C₆H₂B₂Cl₂Se₄ [P1̄], -3% (001) biaxial strain by HSE06+D3(BJ) -> mean electron effective mass 1.15 m_e
SrVSb2 [R-3m] by rVV10 -> net magnetic moment 0.4 μB/atom
m-ZrO₂, +1.5% shear, axes [010] and [100] by PBEsol (remark: doubtful) -> hole mass (harmonic mean over directions) 2.747 m_e
PtTaNbTe₆ [Cm], +1.5% (001) biaxial strain by r2SCAN+rVV10 -> volume 28 Å³/atom
Ag₂ZnSiSe₂Te₂ [C2] by B3PW91 -> computed smallest direct gap 1.500 eV
MgPd₂Ag [P4/mmm] by optB88-vdW -> elastic Debye temperature 273.0 K
YTaN₂O [P4mm], pressure: 10 GPa by r2SCAN -> volume 13 Å³/atom
FeCoPd₄ [P2₁/m] by HSE06 -> computed band gap 0.0 eV
Nb₄Ru₂Mo₃ [P3̄m1] by LDA -> density of states within about 0.2 eV of the Fermi level 0.674 states/eV per atom
RuCo₆Ag₃ [P3m1], +1.2% strain applied along the [11̄00] axis by PBEsol -> volume 13 Å³/atom
HfMoSe₄ [Cm] by optB88-vdW (remark: doubtful: it includes the strain energy of another functional's geometry) -> formation energy -0.9 eV/atom
MgZr₂N [C2/m] by PET-OMat-S (machine-learned potential) (remark: doubtful) -> shear modulus (Hill average) 52.57 GPa, Young's modulus (Hill average) 130.2 GPa, Poisson's ratio (Hill average) 0.238, longitudinal speed of sound in a polycrystal 5.497 km/s, transverse speed of sound in a polycrystal 3.222 km/s, elastic Debye temperature 405.1 K